Computed values

DFT-r2SCAN run on orthorhombic PaGe (No. 62) finished: formation energy per atom = -0.44 eV per atom
DFT-r2SCAN run on rhombohedral RbSr2IO6 (No. 148) finished: formation energy per atom = -1.87 eV per atom